At the r2SCAN with HSE06 band edges level, Ir on In's site in InAl7N8 in Cm (an ordered alloy, with chemical potentials relative to the elements of -1.17 eV for Ir and 0 eV for In) (remark: an unsure finite-size correction; not checked against measurements) shows a ΔE<sub>f</sub>(q = +4) with the Fermi energy at the VBM of 2.05 eV, a ΔE<sub>f</sub>(q = +3) with the Fermi energy at the VBM of 1.26 eV and a ΔE<sub>f</sub>(q = -3) with the Fermi energy at the VBM of 17.37 eV.